{"formula": "shorted Pt(110)/t-Hf₀.₅Zr₀.₅O₂(100) (P42/nmc)/Pt(110) capacitor", "case": "8 cation planes thick, ordered alloy, clamped to the polar phase's lattice, pseudocubic indices, fourfold axis in the plane along the polar phase's long axis, fcc Pt strained to fit the film, abrupt single-domain model, at the wider of its two interfaces", "xc": "r²SCAN+rVV10", "remark": "not checked against measurements; the electrode is strained by up to 5.7%; an electrode reconstructed; the film reconstructed here", "areal number density of film Zr to electrode Pt contacts [per nm²]": 12.6, "length of the shortest contact between zirconium in the film and platinum in the electrode [Å]": 2.81, "average Zr(film)–Pt(electrode) contact distance [Å]": 3.17}